Calculated properties

With LC-ωPBE-D3(BJ)/SMD//B3LYP-D4 with no outer waters, we obtain for the aqueous conversion of [Cu(C7H6N2)(H2O)2]⁺ (distorted T-shaped, singlet, ligand bound by 1 ring N, protonated at ring N) to [Cu(C7H6N2)(H2O)3]⁺ (tetrahedral, singlet, ligand bound by 1 ring N, protonated at ring N) (balanced by liquid water; ligand, in any protonation state: benzimidazole) (remark: not checked against measurements) a standard Gibbs free energy change at 25 °C of 17.4 kJ mol⁻¹.
With PBE0-D3(BJ)/SMD//B3LYP-D4 with no outer waters, we obtain for the aqueous conversion of [MoOCl2(OH)(H2O)2] (distorted octahedral, doublet) to [MoOCl2(OH)(H2O)] (trigonal bipyramidal, doublet) (balanced with H2O(l)) (remark: not checked against measurements) a standard Gibbs free energy change at 25 °C of -2.6 kJ mol⁻¹.
With ωB97M-V/SMD//B3LYP-D4 with 12 explicit outer waters and a learned potential's vibrations, we obtain for the aqueous conversion of [Co(CO3)(H2O)4] (octahedral, quartet, ligand bound by 2 O) to [Co(CO3)(H2O)5] (octahedral, quartet, ligand bound by 1 O) (balanced by liquid water; ligand, in any protonation state: carbonate) (remark: not checked against measurements; unsure by about 10 kJ/mol) a standard Gibbs free energy change at 25 °C of 15.0 kJ mol⁻¹.
With LC-ωPBE-D3(BJ)/SMD//B3LYP-D4 with no outer waters, we obtain for the aqueous conversion of [CuI(H2O)4]⁺ (square pyramidal, doublet) to [CuI(H2O)5]⁺ (octahedral, doublet) (balanced by liquid water) (remark: not checked against measurements) a standard Gibbs free energy change at 25 °C of 7.3 kJ mol⁻¹.
Calculations on the aqueous conversion of [Ge(C2H3O2)(OH)3(H2O)] (trigonal bipyramidal, singlet, ligand bound by 1 carboxyl O) to [Ge(C2H3O2)(OH)3] (tetrahedral, singlet, ligand bound by 1 carboxyl O) (balanced by liquid water; ligand, in any protonation state: acetate) with ωB97M-V/SMD//B3LYP-D4 with no outer waters (remark: not checked against measurements) yield a standard Gibbs free energy change at 25 °C of -17.0 kJ mol⁻¹.
Calculations on the aqueous conversion of [Hf(NO2)(OH)3(H2O)2] (distorted octahedral, singlet, ligand bound by 1 O) to [Hf(NO2)(OH)3(H2O)3] (pentagonal bipyramidal, singlet, ligand bound by 1 N) (balanced by liquid water; ligand, in any protonation state: nitrite) with LC-ωPBE-D3(BJ)/SMD//B3LYP-D4 with no outer waters (remark: not checked against measurements) yield a standard Gibbs free energy change at 25 °C of 38.6 kJ mol⁻¹.
Calculations on the aqueous conversion of [In(C2H3O3)(H2O)4]²⁺ (octahedral, singlet, ligand bound by 1 alcohol OH and 1 carboxyl O, protonated at coordinated alcohol O) to [In(C2H3O3)(H2O)5]²⁺ (octahedral, singlet, ligand bound by 1 carboxyl O, protonated at alcohol O) (balanced by liquid water; ligand, in any protonation state: glycolate) with ωB97M-V/SMD//B3LYP-D4 with 12 explicit outer waters and a learned potential's vibrations (remark: not checked against measurements; unsure by about 10 kJ/mol) yield a standard Gibbs free energy change at 25 °C of 7.0 kJ mol⁻¹.
Calculations on the aqueous conversion of [MoO2(C4H5O6)(OH)(H2O)] (distorted octahedral, singlet, ligand bound by 1 alcohol OH and 1 carboxyl O, protonated at alcohol O, carboxyl O and coordinated alcohol O) to [MoO2(C4H5O6)(OH)(H2O)] (octahedral, singlet, ligand bound by 1 alcohol O and 1 carboxyl O, protonated at alcohol O and carboxyl O ×2) (ligand, in any protonation state: L-tartrate) with LC-ωPBE-D3(BJ)/SMD//B3LYP-D4 with no outer waters (remark: not checked against measurements) yield a standard Gibbs free energy change at 25 °C of 15.7 kJ mol⁻¹.
With ωB97M-V/SMD//B3LYP-D4 with 12 explicit outer waters and a learned potential's vibrations, we obtain for the aqueous conversion of [Zn(C2H7NO)2(H2O)2]²⁺ (octahedral, singlet, ligand bound by 2 alcohol OH and 2 amine N, protonated at coordinated alcohol O ×2) to [Zn(C2H7NO)2(H2O)3]²⁺ (octahedral, singlet, ligand bound by 1 alcohol OH and 2 amine N, protonated at alcohol O and coordinated alcohol O) (balanced by liquid water; ligand, in any protonation state: ethanolamine) (remark: not checked against measurements; unsure by about 10 kJ/mol) a standard Gibbs free energy change at 25 °C of 1.0 kJ mol⁻¹.
Calculations on the aqueous conversion of [Co(C2H2O2S)(H2O)4] (octahedral, quartet, ligand bound by 1 carboxyl O and 1 thiol S) to [Co(C2H2O2S)(H2O)2] (tetrahedral, quartet, ligand bound by 1 carboxyl O and 1 thiol S) (balanced by liquid water; ligand, in any protonation state: thioglycolate) with ωB97M-V/SMD//B3LYP-D4 with no outer waters (remark: not checked against measurements) yield a standard Gibbs free energy change at 25 °C of 3.6 kJ mol⁻¹.
With r2SCAN-D4/SMD//B3LYP-D4 with no outer waters, we obtain for the aqueous conversion of [Fe(C4H4O5)(H2O)4]⁺ (octahedral, sextet, ligand bound by 1 alcohol O and 1 carboxyl O, protonated at carboxyl O) to [Fe(C4H5O5)(OH)(H2O)3]⁺ (octahedral, sextet, ligand bound by 1 alcohol OH and 1 carboxyl O, protonated at carboxyl O and coordinated alcohol O) (balanced by liquid water; ligand, in any protonation state: L-malate) (remark: not checked against measurements) a standard Gibbs free energy change at 25 °C of 20.7 kJ mol⁻¹.
Calculations on the aqueous conversion of [Zr(OH)(H2O)6]³⁺ (pentagonal bipyramidal, singlet) to [Zr(OH)(H2O)7]³⁺ (dodecahedral, singlet) (balanced by liquid water) with ωB97M-V/SMD//B3LYP-D4 with no outer waters (remark: not checked against measurements) yield a standard Gibbs free energy change at 25 °C of -5.1 kJ mol⁻¹.
Calculations on the aqueous conversion of [LaF2(H2O)6]⁺ (dodecahedral, singlet) to [LaF2(H2O)5]⁺ (capped trigonal prismatic, singlet) (balanced with H2O(l)) with LC-ωPBE-D3(BJ)/SMD//B3LYP-D4 with no outer waters (remark: not checked against measurements) yield a standard Gibbs free energy change at 25 °C of -3.7 kJ mol⁻¹.
Calculations on the aqueous conversion of [TiO(NH3)(H2O)4]²⁺ (octahedral, singlet) to [Ti(NH3)(OH)2(H2O)3]²⁺ (octahedral, singlet) (balanced with H2O(l)) with ωB97M-V/SMD//B3LYP-D4 with no outer waters (remark: not checked against measurements) yield a standard Gibbs free energy change at 25 °C of 11.0 kJ mol⁻¹.
Calculations on the aqueous conversion of [Sc(C2O4)(H2O)5]⁺ (capped trigonal prismatic, singlet, ligand bound by 2 carboxyl O) to [Sc(C2O4)(H2O)6]⁺ (square antiprismatic, singlet, ligand bound by 2 carboxyl O) (balanced by liquid water; ligand, in any protonation state: oxalate) with LC-ωPBE-D3(BJ)/SMD//B3LYP-D4 with no outer waters (remark: not checked against measurements) yield a standard Gibbs free energy change at 25 °C of 18.0 kJ mol⁻¹.
Calculations on the aqueous conversion of [Cr(OH)(H2O)4]⁺ (square pyramidal, quintet) to [Cr(OH)(H2O)5]⁺ (octahedral, quintet) (balanced by liquid water) with ωB97M-V/SMD//B3LYP-D4 with no outer waters (remark: not checked against measurements) yield a standard Gibbs free energy change at 25 °C of 6.0 kJ mol⁻¹.
Calculations on the aqueous conversion of [Fe(H2NSO3)(H2O)5]²⁺ (octahedral, sextet, ligand bound by 1 sulfuryl O) to [Fe(H3NSO3)(OH)(H2O)4]²⁺ (octahedral, sextet, ligand bound by 1 sulfuryl O, protonated at amide N) (balanced by liquid water; ligand, in any protonation state: sulfamate) with PBE0-D3(BJ)/SMD//B3LYP-D4 with no outer waters (remark: not checked against measurements) yield a standard Gibbs free energy change at 25 °C of 10.0 kJ mol⁻¹.
With LC-ωPBE-D3(BJ)/SMD//B3LYP-D4 with no outer waters, we obtain for the aqueous conversion of [TiO(C4H6O6)(H2O)4]²⁺ (distorted octahedral, singlet, ligand bound by 1 carboxyl O, protonated at alcohol O ×2 and carboxyl O ×2) to [Ti(C4H5O6)(OH)(H2O)3]²⁺ (octahedral, singlet, ligand bound by 1 alcohol O and 1 carboxyl O, protonated at alcohol O and carboxyl O ×2) (balanced by liquid water; ligand, in any protonation state: L-tartrate) (remark: not checked against measurements) a standard Gibbs free energy change at 25 °C of -8.2 kJ mol⁻¹.
With r2SCAN-D4/SMD//B3LYP-D4 with no outer waters, we obtain for the aqueous conversion of [Co(C2H2O2S)(H2O)4] (octahedral, quartet, ligand bound by 1 carboxyl O and 1 thiol S) to [Co(C2H2O2S)(H2O)5] (octahedral, quartet, ligand bound by 1 thiol S) (balanced by liquid water; ligand, in any protonation state: thioglycolate) (remark: not checked against measurements) a standard Gibbs free energy change at 25 °C of 26.5 kJ mol⁻¹.
With PBE0-D3(BJ)/SMD//B3LYP-D4 with no outer waters, we obtain for the aqueous conversion of [In(C2H4NO2)(H2O)4]²⁺ (octahedral, singlet, ligand bound by 1 O on N and 1 carbonyl O, protonated at amide N) to [In(C2H4NO2)(H2O)6]²⁺ (dodecahedral, singlet, ligand bound by 1 O on N and 1 carbonyl O, protonated at amide N) (balanced by liquid water; ligand, in any protonation state: acetohydroxamate) (remark: not checked against measurements) a standard Gibbs free energy change at 25 °C of 35.2 kJ mol⁻¹.
With PBE0-D3(BJ)/SMD//B3LYP-D4 with no outer waters, we obtain for the aqueous conversion of [B(OH)4]⁻ (tetrahedral, singlet) to [BO(OH)2]⁻ (trigonal planar, singlet) (balanced with H2O(l)) (remark: not checked against measurements) a standard Gibbs free energy change at 25 °C of 8.3 kJ mol⁻¹.
Calculations on the aqueous conversion of [Ti(C2H7O7P2)(OH)(H2O)3]²⁺ (octahedral, singlet, ligand bound by 2 phosphoryl O, protonated at alcohol O and phosphoryl O ×3) to [Ti(C2H6O7P2)(H2O)5]²⁺ (pentagonal bipyramidal, singlet, ligand bound by 2 phosphoryl O, protonated at alcohol O and phosphoryl O ×2) (balanced by liquid water; ligand, in any protonation state: 1-hydroxyethane-1,1-diphosphonate) with PBE0-D3(BJ)/SMD//B3LYP-D4 with no outer waters (remark: not checked against measurements) yield a standard Gibbs free energy change at 25 °C of 47.4 kJ mol⁻¹.
Calculations on the aqueous conversion of [Hf(C2H4NO2)(OH)4]⁻ (distorted octahedral, singlet, ligand bound by 1 amine N and 1 carboxyl O) to [Hf(C2H4NO2)(OH)4(H2O)]⁻ (pentagonal bipyramidal, singlet, ligand bound by 1 amine N and 1 carboxyl O) (balanced by liquid water; ligand, in any protonation state: glycinate) with ωB97M-V/SMD//B3LYP-D4 with no outer waters (remark: not checked against measurements) yield a standard Gibbs free energy change at 25 °C of 24.8 kJ mol⁻¹.
Calculations on the aqueous conversion of [In(HO2)(OH)(H2O)4]⁺ (octahedral, singlet, ligand bound by 1 O, protonated at O) to [In(HO2)(OH)(H2O)3]⁺ (trigonal bipyramidal, singlet, ligand bound by 1 O, protonated at O) (balanced by liquid water; ligand, in any protonation state: peroxide) with r2SCAN-D4/SMD//B3LYP-D4 with no outer waters (remark: not checked against measurements) yield a standard Gibbs free energy change at 25 °C of 19.6 kJ mol⁻¹.